First-principles data

1. SrAg2Ga (R-3m): SevenNet-0 (machine-learned potential) V/N 25 Å³ per atom
2. NaAlO₂ (I4̄2d), lattice parameters set to NaGaO₂ values: PBEsol calculated Eg (direct) 3.872 eV
3. ScSeCl (Pmmn): SevenNet-l3i5+D3(BJ) (machine-learned potential) E_form -1.9 eV atom⁻¹
4. Cu₂HgGeS₂Te₂ (C2), (010) plane strained biaxially by -1%: r2SCAN lowest optical phonon frequency at Γ (imaginary shown as negative) 37.88 cm-1
5. BaSi2 (P6/mmm), -3% biaxial strain in the (11-20) plane: HSE06 N(E) within ~0.2 eV of EF 0.477 states/eV per atom, ⟨vF⟩ 6.650 10⁵ m/s, mean in-plane stress (negative in compression) -3.148 GPa
6. Cu₆S₂Se (I4/mmm): r2SCAN lowest optical phonon frequency at Γ (imaginary shown as negative) -27.48 cm-1
7. Ta₂SiC (Immm): HISS lowest optical phonon frequency at Γ (imaginary shown as negative) 82.80 cm-1
8. WMo₃ (Immm): LAK N(E) within ~0.2 eV of EF 0.488 states/eV per atom, ⟨vF⟩ 7.214 10⁵ m/s
9. W₂Mo₂Ge₃Si₅ (P4mm): r2SCAN E_form -0.2 eV atom⁻¹
10. Ba₂Au₃Ge (Pmm2): BEEF-vdW V/N 29 Å³ per atom
11. InCdBiCl₆ (P312): PBEsol incompressibility 17 GPa
12. Sr₂CdSb₂ (Cmc2₁), uniaxial [001] strain of +1%: r2SCAN strain-induced change in total energy 0.283 meV/atom, applied uniaxial stress (σ > 0 for tension) 0.270 GPa